Simulation summary

Task: estimate the DFT (r2SCAN) result for Gd- and Ta-codoped o-HfO2 (Pca2₁), Gd at 3.12% and Ta at 3.12% of the cation sublattice (stress-free, one quasi-random Hf30GdTaO64 cell, uniform polarization reversal with oxygen crossing the cation planes, through Pbcm) (remark: not checked against measurements).
Answer: polarization reversal barrier 176.7 meV per formula unit, E_reversed − E_initial (dopants fixed in place) 0.4 meV per formula unit and ½ΔP on switching, c-axis component 69.3 μC/cm2

Q: What does DFT (PBEsol) give for rutile TiO2 with 1 Dy for Ti and 1 interstitial H in 8 formula units (lowest arrangement found, stress-free, space group P1, the ideal rutile cell's axes a ≤ b) (remark: not checked against measurements)?
A: The a-axis length is 4.647 Å, the lattice parameter b is 4.772 Å, the unit-cell dimension c is 3.016 Å, the unit-cell volume per formula unit (V/Z) is 33.37 Å³ and the greatest deviation of any interaxial angle from 90° is 3.5 °.

Q: What does transition-state theory on r2SCAN+rVV10 (no better than guessing on published processes) give for the initial uptake of bis(ethylcyclopentadienyl)ruthenium after the inhibitor CF3COOH (100 Pa; a full layer wherever it stays) on bare Ru(0001) versus amorphous Si3N4 with 4.3 NH2 and 4.3 NH per nm² (precursor at 10 Pa) (remark: this method missed its lab check on sticking probabilities; first steps on ideal surfaces, not a film's selectivity; one patch of a glass that a learned potential made; the slab has a lower form; this approach missed its lab check on selectivity; uptake on Si3N4 may be too high)?
A: The log10[uptake rate on Ru(0001) / uptake rate on Si3N4] at 150 °C is 0.3.

Q: What does DFT (PBEsol) give for (Ga, Ta) co-doped rutile TiO2 with 2 Ga and 2 Ta on Ti sites in 8 formula units (lowest arrangement found, stress-free, space group Cm, the ideal rutile cell's axes a ≤ b, single domain at 0 K and fixed strain) (remark: the same calculation in r2SCAN+rVV10 missed its lab check; a very soft mode makes the permittivity uncertain along one axis; functionals disagree on whether it's polar; the cell is polar, so this may be a frozen ferroelectric's response; undoped rutile TiO2 comes out much too soft)?
A: The mean static relative permittivity is 176, the static dielectric tensor component εaa is 225, the static relative permittivity along the b axis is 225 and the c-axis static κ is 77.1.

Task: estimate the PBE0-D3(BJ)/SMD//B3LYP-D4 result for the aqueous cleavage of the Ge-H bond of Ge(GeH3)F2-H (a cluster model of germanium) by HF2⁻ (3 further explicit waters, etchant at 1 mol/L, associative path) (remark: this method missed its lab check; in ωB97M-V/SMD it lies below a neighboring minimum, so is no barrier from that side).
Answer: ΔG(isolated reactants → TS2) at 25 °C (Ge-F formation and 2 H transfers in TS2) 61.5 kJ mol⁻¹

Task: estimate the DFT (r2SCAN) result for an O atom (bonded to 3 Ga; 2.92 Å from the defect) at an O vacancy (charge +2; the missing O was bonded to 3 Ga; nearest metals Ga at 1.7 Å, Ga at 2.1 Å, Ga at 2.7 Å, Ga at 2.7 Å and In at 3.3 Å) in amorphous InGaZnO4 quenched at 3 K/ps (remark: not checked against measurements; a learned potential made the glass; includes a lasting rearrangement of the glass; without the cell's charged background, about 0.2 eV higher per unit of positive charge; with the core hole its sign may differ).
Answer: initial-state ΔBE(O 1s) vs. the O mean in the defect-free film 0.20 eV and initial-state oxygen 1s core-electron binding energy minus that of the same atom without the defect -0.01 eV

Q: What does RPBE on r2SCAN geometries give for rhodium interstitial in amorphous Ta2N (relaxed from the largest voids, mean over sites) (remark: not checked against measurements; a learned potential made the glass)?
A: The E_sol (ref. bulk Rh) is -0.69 eV.

Q: What does B2GP-PLYP-D3(BJ)//ωB97X-D3(BJ) give for the gas-phase dissociative electron attachment e⁻ + PH2(NHMe) → PH(NHMe)⁻ + H (remark: not checked against measurements)?
A: The thermodynamic threshold energy at 0 K is 2.54 eV.

Q: What does RPBE on rescaled rev-vdW-DF2 geometries give for outward transport of carbon atoms at the RuAl (100) facet terminated by aluminum (1.4 C atoms/nm², from its most stable site 2.15 to 4.3 Å deep to that up to 2.15 Å deep) (remark: not checked against measurements)?
A: The overall activation barrier Ea (not ZPE-corrected) is 2.05 eV.

Q: What does rev-vdW-DF2 give for the elementary step *BN → *B + *N on Mo(321)?
A: The TS B···N distance (bond cleavage) is 2.03 Å, the ν_imag of the transition state (magnitude, slab frozen) is 330 1/cm, the q_Bader(ads) at the TS is -1.71 e and the ZPE correction to the forward barrier is -0.06 eV.

Task: estimate the HSE06 on r2SCAN geometries result for an O atom (bonded to 2 Ga and 1 Zn at 1.84 to 1.90 Å) in amorphous In-Ga-Zn oxide (In:Ga:Zn = 1:3:2) (defect-free, quenched sample 1) (remark: such values missed their lab check; a learned potential made the glass).
Answer: ¹⁷O NMR quadrupolar coupling parameter C_Q 5.42 MHz

Task: estimate the r2SCAN with spin–orbit coupling + Boltzmann transport with a constant mean free path result for WCoP (Pnma) (r2SCAN structure, axes b < a < c) (remark: not checked against measurements).
Answer: transverse Lorentz-force magnetoresistance Δρ/ρ (mean over three axes, B × MFP = 100 T nm) 1.7 %, transverse Lorentz-force magnetoresistance Δρ/ρ (mean over three axes, B × MFP = 1000 T nm) 49 %, longitudinal orbital magnetoresistance Δρ/ρ at Bℓ = 100 T nm, averaged over three axes 0.50 % and longitudinal orbital magnetoresistance Δρ/ρ at Bℓ = 1000 T nm, averaged over three axes 10 %

Task: estimate the ωB97X-D3(BJ) result for the transition state of the gas-phase reaction Ru(cyclo[CHCHCHCHN])(EtCp) + Si(NH2)4 → Ru(NHSi(NH2)3)(EtCp) + cyclo[CHCHCHCHNH] (singlet path; second reactant: a molecular model of an amino group; surface modeled: silicon nitride) (remark: another of the model's groups binds in the highest saddle, which may lie too low).
Answer: magnitude of the imaginary wavenumber 994 1/cm, r_Ru–N (extra reactant–reactant bond) 2.19 Å, Ru-N Mayer bond order (extra bond between the reactants) 0.41 and Hirshfeld partial charge summed over the first reactant's atoms -0.03 e

Q: What does hybrid DFT (HSE06) give for P on O's site in Dy2O3 (Ia-3) (remark: the host's gap may be too narrow; not checked against measurements; 4f levels left out)?
A: The transition level (+1/-1) above Ev is 3.44 eV and the transition level (+1/-1) below Ec is 2.03 eV.

Q: What does ωB97M-V//ωB97X-D3(BJ) give for the gas-phase abstraction MoBr4 + CH3 → MoBr3 + CH3Br (remark: this method missed its lab check on transition metals' reaction enthalpies)?
A: The heat of reaction ΔH at 298 K is -33.2 kJ mol⁻¹, the Gibbs free energy of reaction at 100 °C and 1 bar is -40.3 kJ mol⁻¹, the Gibbs free energy of reaction at 200 °C and 1 bar is -42.3 kJ mol⁻¹, the Gibbs free energy of reaction at 300 °C and 1 bar is -44.2 kJ mol⁻¹ and the Gibbs free energy of reaction at 400 °C and 1 bar is -46.0 kJ mol⁻¹.

Task: estimate the DFT (PBEsol) result for La-doped wurtzite GaN with La on 8.33% of cation sites ((0001) film at +2% biaxial strain, one quasi-random Ga44La4N48 cell) (remark: not checked against measurements).
Answer: piezoelectrically stiffened longitudinal sound velocity along the c axis 7.10 km/s